Calculations on a CdAlSbSe(11$\bar{2}$0) slab (space group R3m) (film 19.5 angstroms in thickness) with mBEEF yield a calculated smallest valence-to-conduction band gap at the same k-point of 1.400 eV.
With HSE06 hybrid DFT, we obtain for Mg$_{2}$TaN$_{3}$ (space group C2/m) a calculated smallest valence-to-conduction band gap at the same k-point of 2.515 eV and a hole eff. mass (directional harmonic avg.) of 0.488 m₀.
Calculations on an Y$_{2}$VAsO$_{8}$(100) slab (space group I$\bar{4}$m2) (film 10.6 angstroms in thickness) with r2SCAN meta-GGA yield a calculated smallest valence-to-conduction band gap at the same k-point of 3.554 eV.
With DFT (PBEsol), we obtain for a K$_{2}$SCl$_{4}$Br$_{2}$(101) slab (space group I4/m) (film 11.3 angstroms in thickness) a calculated smallest valence-to-conduction band gap at the same k-point of 1.933 eV.
With HSE12s, we obtain for a freestanding sheet of W$_{2}$SeTe$_{3}$ (space group P2$_{1}$/m) (1L) a calculated smallest valence-to-conduction band gap at the same k-point of 1.469 eV.
Calculations on the (100) surface of MgHgTe2 (space group Pmn21) (4.6 Å film) with HISS+SOC yield a calculated smallest valence-to-conduction band gap at the same k-point of 2.832 eV.
With rVV10, we obtain for ZnPS$_{3}$ (space group R$\bar{3}$) a calculated smallest valence-to-conduction band gap at the same k-point of 2.123 eV.
With HSE06+D3, we obtain for a freestanding sheet of TiSnPtS$_{6}$ (space group R3) (1L) (remark: doubtful) a calculated smallest valence-to-conduction band gap at the same k-point of 2.070 eV.
Calculations on a CdGaAsS(11$\bar{2}$0) slab (space group R3m) (film 12.1 angstroms in thickness) with HSE06 hybrid DFT yield a calculated smallest valence-to-conduction band gap at the same k-point of 2.040 eV.
With HSE06 hybrid DFT, we obtain for MgCd$_{2}$S$_{2}$Te (space group P3m1) a calculated smallest valence-to-conduction band gap at the same k-point of 1.012 eV.
Calculations on a (11-20) film of Y2CF2 (about 7 Å thick (on the ordered crystal's own axes), with Bi for the outermost Y) with HSE06 hybrid DFT yield a calculated smallest valence-to-conduction band gap at the same k-point of 1.533 eV.
Calculations on a SrSn$_{5}$Te$_{6}$(010) slab (space group C2/m) (film 13.5 angstroms in thickness) with HISS yield a calculated smallest valence-to-conduction band gap at the same k-point of 1.092 eV.
Calculations on Al$_{2}$AsSb (space group Pmc2$_{1}$) with HISS yield a calculated smallest valence-to-conduction band gap at the same k-point of 1.824 eV.
Calculations on an InAl$_{2}$As$_{3}$(010) slab (space group Cc) (film 18.5 angstroms in thickness) with HSE03 yield a calculated smallest valence-to-conduction band gap at the same k-point of 1.946 eV.
With HSE06 hybrid DFT, we obtain for a LiAgMoO$_{4}$(100) slab (space group I$\bar{4}$) (film 7.6 angstroms in thickness) a calculated smallest valence-to-conduction band gap at the same k-point of 4.520 eV.
Calculations on a freestanding sheet of La$_{2}$GeI$_{2}$ (space group R$\bar{3}$m) (3 layers thick) with HSE06+D3 yield a calculated smallest valence-to-conduction band gap at the same k-point of 0.822 eV.